MACE-MPA-0 (machine-learned potential) run on GeSi4 [R-3m], Sb at the Si position (Sb_Si) (site 3 of 4), 1 of 32 replaced finished: substitution energy = 0.62 eV
DFT (PBE) run on GaAlAsSb [R3m], Ge at the As position (Ge_As), at a (0001) biaxial strain of +0.8% (ordered structure's axes), site fraction 1/7 (remark: doubtful) finished: substitution energy = 1.02 eV
DFT (LDA) run on Sn2Si3C4Ge [Cm], N at the C position (N_C) (site 4 of 4), 1 of 12 replaced (remark: doubtful: it includes the strain energy of another functional's geometry) finished: substitution energy = -1.29 eV
MACE-MPA-0 (machine-learned potential) run on LaRu2P2 [I4/mmm], Sb at the P position (Sb_P), 1 of 10 replaced finished: substitution energy = 1.33 eV
PW91 run on cristobalite-type BPO4 [I-4], Si substituting for P, 1 in 5 (remark: doubtful: it includes the strain energy of another functional's geometry) finished: substitution energy = 0.92 eV
SevenNet-l3i5 (machine-learned potential) run on CaCu2O3 [Pmmn], Li substituting for Cu, 1 in 8 finished: substitution energy = -2.11 eV
PET-OMat-S (machine-learned potential) run on HfSiC2 [P1], B at the C position (B_C) (site 6 of 8), 1 of 16 replaced finished: substitution energy = 0.92 eV
DFT (PBE) run on CdInGaSe4 [I-4], Zn at the Ga position (Zn_Ga), 1 of 5 replaced finished: substitution energy = 1.08 eV
MACE-MPA-0+D3(BJ) (machine-learned potential) run on selenium (Se) [P3121], substitutional Si impurity (Si_Se), 1 of 27 replaced finished: substitution energy = 0.01 eV
RPBE run on Ga3AsSb2 [P3m1], Sn at the Sb position (Sn_Sb) (site 1 of 2), 1 of 8 replaced (remark: doubtful: it includes the strain energy of another functional's geometry) finished: substitution energy = 0.74 eV
DFT (PBEsol) run on TaGa3 [I4/mmm], Ge at the Ga position (Ge_Ga) (site 1 of 2), 1 of 27 replaced finished: substitution energy = 0.78 eV
SevenNet-l3i5+D3(BJ) (machine-learned potential) run on IGZO (InGaZnO4) [R3m], Si at the Ga position (Si_Ga), 1 of 4 replaced finished: substitution energy = -1.16 eV
PBEsol+D3(BJ) run on InAl3As4 [P-43m], Mg at the Al position (Mg_Al), 1 of 12 replaced (remark: doubtful: it includes the strain energy of another functional's geometry) finished: substitution energy = 0.74 eV
SevenNet-0 (machine-learned potential) run on KNaTa2O6 [P4/mmm], Cl at the O position (Cl_O) (4-fold site), 1 of 24 replaced finished: substitution energy = 3.06 eV
DFT (LDA) run on InGaAlSb3 [Pmm2], Se at the Sb position (Se_Sb) (site 4 of 6), 1 of 12 replaced (remark: doubtful: it includes the strain energy of another functional's geometry) finished: substitution energy = -0.18 eV
MACE-MPA-0 (machine-learned potential) run on Ti3Se4Te2 [P-3m1], Sb substituting for Te, 1 in 8 (remark: doubtful: it includes the strain energy of another functional's geometry) finished: substitution energy = 0.95 eV
DFT (r2SCAN) run on CdHgSeTe [R3m], Bi substituting for Se, 1 in 7 finished: substitution energy = 2.12 eV
r2SCAN+SOC run on ZrOs2 [P63/mmc], W at the Zr position (W_Zr), 1 of 12 replaced (remark: doubtful: it includes the strain energy of another functional's geometry) finished: substitution energy = 2.58 eV
r2SCAN+D3(BJ) run on 1T-tin disulfide, Sb at the Sn position (Sb_Sn), doped at 1 in 9, biaxially strained by -1.2% in the (0001) plane (remark: doubtful: it includes the strain energy of another functional's geometry) finished: substitution energy = 1.33 eV
DFT (PBE) run on Bi2FeAlO6 [R3], Pb at the Bi position (Pb_Bi) (site 2 of 2), 1 of 6 replaced finished: substitution energy = 0.97 eV
r2SCAN+rVV10 run on Rb4Pd3Ni3S8 [C2], Al at the Ni position (Al_Ni) (site 3 of 3), 1 of 6 replaced (remark: doubtful: it includes the strain energy of another functional's geometry) finished: substitution energy = -0.28 eV
PBE+D3(BJ) run on Ga4TeSe3 [P3m1], Br at the Se position (Br_Se) (site 2 of 3), 1 of 12 replaced (remark: doubtful) finished: substitution energy = 0.67 eV
DFT (PBE) run on LaPd2Ge2 [I4/mmm], Zr at the La position (Zr_La), 1 of 5 replaced finished: substitution energy = 1.56 eV
optB88-vdW run on Pt2S2SeTe [Pm], As at the Te position (As_Te), 1 of 4 replaced (remark: doubtful: it includes the strain energy of another functional's geometry) finished: substitution energy = 0.00 eV